DFT results

Crystal, Case, Theory, Remark, Result
amorphous ternary oxide containing indium and gallium in a mole ratio of 1 to 5, "O atom (bonded to 1 In and 2 Ga; 2.97 Å from the defect) at an O vacancy holding one H (charge -1; as H on metal; the missing O was bonded to 1 In and 2 Ga; nearest metals In at 1.9 Å, Ga at 2.0 Å, Ga at 2.8 Å, Ga at 3.5 Å and Ga at 3.6 Å)", r2SCAN, "not checked against measurements; a learned potential made the glass; it may ionize in a larger cell; metals trap two of the electrons, and in HSE06 such forms are almost never as stable as charge +1; without the cell's charged background, about 0.2 eV higher per unit of positive charge; with the core hole its sign may differ", initial-state O 1s core-level shift (CLS) from the mean O binding energy in the defect-free film -0.20 eV; defect-induced initial-state shift in the O 1s binding energy of the same atom -0.34 eV
amorphous ternary oxide containing indium and zinc in a mole ratio of 5 to 1, "O atom (bonded to 4 In; to 3 In without the defect; 3.33 Å from the defect) at an O vacancy holding two H (charge +2; as one H on metal and a hydroxyl; the missing O was bonded to 2 In and 1 Zn; nearest metals Zn at 1.9 Å, In at 2.3 Å, In at 2.5 Å, Zn at 2.7 Å and In at 3.4 Å)", r2SCAN, "not checked against measurements; a learned potential made the glass; without the cell's charged background, about 0.2 eV higher per unit of positive charge; with the core hole its sign may differ", initial-state O 1s core-level shift (CLS) from the mean O binding energy in the defect-free film -0.22 eV; defect-induced initial-state shift in the O 1s binding energy of the same atom 0.28 eV
amorphous ternary oxide containing indium and zinc in a mole ratio of 1 to 5, "O atom (neighbours Zn at 1.87 Å (which has 4 O), Zn at 1.89 Å (4 O), In at 2.02 Å (6 O); 2.35 Å from the defect) at an O vacancy holding two H (charge 0; as two H on metals; the missing O was bonded to 2 In and 2 Zn; nearest metals Zn at 2.1 Å, Zn at 2.1 Å, In at 2.2 Å, In at 2.8 Å and Zn at 3.2 Å)", r2SCAN, not checked against measurements; a learned potential made the glass; with the core hole its sign may differ, initial-state O 1s core-level shift (CLS) from the mean O binding energy in the defect-free film -0.89 eV; defect-induced initial-state shift in the O 1s binding energy of the same atom -0.48 eV
amorphous phase of In-Ga-Zn-O with 1:2:1 cation stoichiometry, "O atom (bonded to 3 Ga; 3.73 Å from the defect) at interstitial H (charge -1; as a hydroxyl; nearest metals Ga at 2.2 Å, Zn at 2.4 Å, Zn at 2.5 Å, Ga at 2.5 Å and Zn at 2.6 Å)", r2SCAN, "not checked against measurements; a learned potential made the glass; metals trap two of the electrons, and in HSE06 such forms are almost never as stable as charge +1; includes a lasting rearrangement of the glass; without the cell's charged background, about 0.2 eV higher per unit of positive charge; with the core hole its sign may differ", initial-state O 1s core-level shift (CLS) from the mean O binding energy in the defect-free film 0.05 eV; defect-induced initial-state shift in the O 1s binding energy of the same atom -0.23 eV
amorphous Ga2O3, "O atom (neighbours Ga at 1.86 Å (which has 4 O), Ga at 1.87 Å (4 O), Ga at 1.90 Å (4 O)), defect-free, quenched sample 7", r2SCAN, not checked against measurements; a learned potential made the glass, initial-state O 1s core-level shift (CLS) from the mean O binding energy in the defect-free film 0.88 eV
amorphous ternary oxide containing gallium and zinc in a mole ratio of 1 to 2, "O atom (bonded to 1 Ga and 2 Zn; 3.15 Å from the defect) at an O vacancy with one H 3.9 Å away (charge -1; as H on metal; the missing O was bonded to 1 Ga and 3 Zn; the metals nearest to the vacant site are Zn at 1.5 Å, Zn at 1.6 Å, Zn at 1.8 Å, Zn at 2.0 Å and Zn at 3.3 Å)", r2SCAN, "not checked against measurements; a learned potential made the glass; metals trap two of the electrons, and in HSE06 such forms are almost never as stable as charge +1; without the cell's charged background, about 0.2 eV higher per unit of positive charge; with the core hole its sign may differ", initial-state O 1s core-level shift (CLS) from the mean O binding energy in the defect-free film -0.35 eV; defect-induced initial-state shift in the O 1s binding energy of the same atom 0.03 eV
amorphous In-Ga-Zn oxide (In:Ga:Zn = 2:1:2), "O atom (bonded to 2 In and 1 Ga; 3.30 Å from the defect) at an O vacancy (charge +2; the missing O was bonded to 2 In, 1 Ga and 1 Zn; nearest metals Ga at 2.1 Å, Zn at 2.4 Å, In at 2.4 Å, In at 2.7 Å and Ga at 3.0 Å)", r2SCAN, "not checked against measurements; a learned potential made the glass; includes a lasting rearrangement of the glass; without the cell's charged background, about 0.2 eV higher per unit of positive charge; with the core hole its sign may differ", initial-state O 1s core-level shift (CLS) from the mean O binding energy in the defect-free film 0.23 eV; defect-induced initial-state shift in the O 1s binding energy of the same atom -0.27 eV
amorphous In-Ga-Zn oxide (In:Ga:Zn = 2:3:1), "O atom (bonded to 1 In and 2 Ga; 3.05 Å from the defect) at an O vacancy (charge 0; the missing O was bonded to 1 In and 2 Ga; nearest metals Ga at 1.6 Å, Ga at 1.6 Å, In at 2.3 Å, Ga at 3.5 Å and Ga at 3.8 Å)", r2SCAN, not checked against measurements; a learned potential made the glass; with the core hole its sign may differ, initial-state O 1s core-level shift (CLS) from the mean O binding energy in the defect-free film 0.10 eV; defect-induced initial-state shift in the O 1s binding energy of the same atom -0.16 eV
amorphous InGaZnO4 of low density (5.53 g/cm³), "O atom (bonded to 2 Ga and 1 Zn; 3.62 Å from the defect) at interstitial H (charge +1; as a hydroxyl; nearest metals Ga at 2.3 Å, Zn at 2.4 Å, Zn at 2.5 Å, Zn at 2.5 Å and Ga at 2.9 Å)", r2SCAN, "not checked against measurements; a learned potential made the glass; without the cell's charged background, about 0.2 eV higher per unit of positive charge; with the core hole its sign may differ", initial-state O 1s core-level shift (CLS) from the mean O binding energy in the defect-free film 0.23 eV; defect-induced initial-state shift in the O 1s binding energy of the same atom 0.10 eV
amorphous phase of In-Ga-Zn-O with 1:4:1 cation stoichiometry, "O atom (bonded to 2 In and 1 Ga; 3.85 Å from the defect) at an O vacancy (charge +2; the missing O was bonded to 2 Ga and 1 Zn; nearest metals Zn at 2.0 Å, Ga at 2.4 Å, Ga at 3.0 Å, Zn at 3.5 Å and In at 3.6 Å)", r2SCAN, "not checked against measurements; a learned potential made the glass; without the cell's charged background, about 0.2 eV higher per unit of positive charge; with the core hole its sign may differ", initial-state O 1s core-level shift (CLS) from the mean O binding energy in the defect-free film 0.00 eV; defect-induced initial-state shift in the O 1s binding energy of the same atom -0.24 eV
amorphous ternary oxide containing gallium and zinc in a mole ratio of 1 to 1, "O atom (bonded to 2 Ga and 1 Zn; 3.31 Å from the defect) at interstitial H (charge -1; as a hydroxyl; nearest metals Zn at 2.4 Å, Zn at 2.5 Å, Ga at 2.6 Å, Ga at 2.8 Å and Zn at 3.0 Å)", r2SCAN, "not checked against measurements; a learned potential made the glass; metals trap two of the electrons; includes a lasting rearrangement of the glass; without the cell's charged background, about 0.2 eV higher per unit of positive charge; with the core hole its sign may differ", initial-state O 1s core-level shift (CLS) from the mean O binding energy in the defect-free film -0.15 eV; defect-induced initial-state shift in the O 1s binding energy of the same atom -0.57 eV
amorphous phase of In-Ga-Zn-O with 4:2:3 cation stoichiometry, "O atom (bonded to 3 In and 1 Zn; 2.93 Å from the defect) at an O vacancy (charge +2; the missing O was bonded to 4 In; nearest metals In at 2.3 Å, In at 2.5 Å, In at 2.6 Å, Zn at 3.2 Å and In at 3.4 Å)", r2SCAN, "not checked against measurements; a learned potential made the glass; without the cell's charged background, about 0.2 eV higher per unit of positive charge; with the core hole its sign may differ", initial-state O 1s core-level shift (CLS) from the mean O binding energy in the defect-free film -0.10 eV; defect-induced initial-state shift in the O 1s binding energy of the same atom 0.26 eV
amorphous ternary oxide containing indium and gallium in a mole ratio of 1 to 1, "O atom (bonded to 4 In; to 3 In without the defect; 2.94 Å from the defect) at interstitial H (charge -1; as H on metal; nearest metals In at 1.8 Å, In at 2.1 Å, In at 3.1 Å, Ga at 3.3 Å and Ga at 3.3 Å)", r2SCAN, "not checked against measurements; a learned potential made the glass; usually not the lowest form at this charge; includes a lasting rearrangement of the glass; without the cell's charged background, about 0.2 eV higher per unit of positive charge; with the core hole its sign may differ", initial-state O 1s core-level shift (CLS) from the mean O binding energy in the defect-free film -0.24 eV; defect-induced initial-state shift in the O 1s binding energy of the same atom 0.21 eV
amorphous phase of In-Ga-Zn-O with 3:2:1 cation stoichiometry, "O atom (bonded to 2 In and 1 Ga; to 3 In and 1 Ga without the defect; 3.31 Å from the defect) at an O vacancy with one H 2.8 Å away (charge -1; as H on metal; the missing O was bonded to 4 In; the metals nearest to the vacant site are In at 1.7 Å, In at 2.0 Å, In at 2.2 Å, In at 2.4 Å and Ga at 3.4 Å)", r2SCAN, "not checked against measurements; a learned potential made the glass; it may ionize in a larger cell; metals trap two of the electrons, and in HSE06 such forms are almost never as stable as charge +1; without the cell's charged background, about 0.2 eV higher per unit of positive charge; with the core hole its sign may differ", initial-state O 1s core-level shift (CLS) from the mean O binding energy in the defect-free film 0.07 eV; defect-induced initial-state shift in the O 1s binding energy of the same atom -0.22 eV
amorphous ternary oxide containing gallium and zinc in a mole ratio of 2 to 1, "O atom (of a hydroxyl; neighbours Ga at 1.90 Å (which has 4 O), Zn at 2.11 Å (5 O), Zn at 2.14 Å (5 O); H at 1.000 Å; 1.0 Å from the defect) at interstitial H (charge +1; as a hydroxyl; nearest metals Ga at 2.3 Å, Zn at 2.4 Å, Ga at 2.5 Å, Ga at 2.5 Å and Zn at 2.6 Å)", r2SCAN, "not checked against measurements; a learned potential made the glass; without the cell's charged background, about 0.2 eV higher per unit of positive charge; with the core hole its sign may differ", initial-state O 1s core-level shift (CLS) from the mean O binding energy in the defect-free film 0.26 eV; defect-induced initial-state shift in the O 1s binding energy of the same atom 1.64 eV
amorphous In2O3, "O atom (bonded to 4 In; 3.52 Å from the defect) at interstitial H (charge -1; as a hydroxyl; nearest metals In at 2.5 Å, In at 2.6 Å, In at 2.8 Å, In at 2.9 Å and In at 3.0 Å)", r2SCAN, "not checked against measurements; a learned potential made the glass; it may ionize in a larger cell; metals trap two of the electrons, and in HSE06 such forms are almost never as stable as charge +1; includes a lasting rearrangement of the glass; without the cell's charged background, about 0.2 eV higher per unit of positive charge; with the core hole its sign may differ", initial-state O 1s core-level shift (CLS) from the mean O binding energy in the defect-free film 0.46 eV; defect-induced initial-state shift in the O 1s binding energy of the same atom -0.12 eV